Simulation summary

Formula, Case, Functional, Remark, Log10 of the uptake rate on TiN(100) over that on SiO2 (250 °C), Log10 of the uptake rate on TiN(100) over that on SiO2 (400 °C)
bare TiN(100) surface versus an amorphous SiO2 surface with 4.1 OH per nm², "initial uptake of MoOCl4 after the inhibitor pyridine (100 Pa; a full layer wherever it stays), precursor at 10 Pa", transition-state theory on r²SCAN+rVV10 (no better than guessing on published processes), "this method missed its lab check on sticking probabilities; first steps on ideal surfaces, not a film's selectivity; one patch of a glass that a learned potential made; the slab has a lower form; this approach missed its lab check on selectivity; uptake on TiN(100) may be too high", 1.2, 1.8